First-principles data

Ge2SSe (P21/m), +0.75% uniaxial strain along [010] / GLLB-SC / hole mass (harmonic mean over directions): 0.518 m_e
rock-salt PbSe (Fm-3m), +1.6% biaxial strain in the (001) plane / DFT (PBE) / hole mass (harmonic mean over directions): 0.145 m_e / energy relative to the unstrained cell: 5.523 meV/atom / mean in-plane stress, positive in tension: 1.806 GPa [experiment: unstrained PbSe (halite, Fm-3m): hole mass 0.34 m_e]
Ba2OI2 (Cmmm) / DFT (PBE) (remark: doubtful) / hole mass (harmonic mean over directions): 0.639 m_e
PbZnSeTe (R3m) / DFT (PBE) / hole mass (harmonic mean over directions): 0.515 m_e
CdSiCS (P3m1), -1.5% axial strain in the [0001] direction / DFT (r2SCAN) / hole mass (harmonic mean over directions): 0.512 m_e
W<sub>3</sub>MoSe<sub>5</sub>Te<sub>3</sub> (P3m1), applied [11-20]–[0001] shear of +4.5% / rev-vdW-DF2 (remark: doubtful) / hole mass (harmonic mean over directions): 1.301 m_e
baddeleyite-type HfO<sub>2</sub>, +2.4% axial strain in the [010] direction / DFT (r2SCAN) / hole mass (harmonic mean over directions): 3.088 m_e
HfWO<sub>5</sub> (C2), under biaxial strain of +3.6% in the (100) plane, other dimensions fixed / DFT (PBEsol) (remark: doubtful) / hole mass (harmonic mean over directions): 2.855 m_e
Bi2O3 (Fd-3m) / r2SCAN+D3(BJ) / hole mass (harmonic mean over directions): 3.230 m_e
Cs<sub>2</sub>Pb<sub>2</sub>Cl<sub>3</sub>Br<sub>3</sub> (Pmm2) / DFT (r2SCAN) / hole mass (harmonic mean over directions): 0.196 m_e
Ge<sub>3</sub>Si<sub>7</sub> (Imm2) / rVV10 / hole mass (harmonic mean over directions): 0.179 m_e
Ga2Al3Sb5 (Imm2), -2.25% biaxial strain in the (100) plane / DFT-LDA / hole mass (harmonic mean over directions): 0.128 m_e